Computed values

- hexagonal Hf5Sn3S (P63/mcm, no. 193): r²SCAN small-sphere absorption in water over the 400–700 nm range 13 μm²/μm³, small-sphere absorption in water over the 700–1350 nm range 5.5 μm²/μm³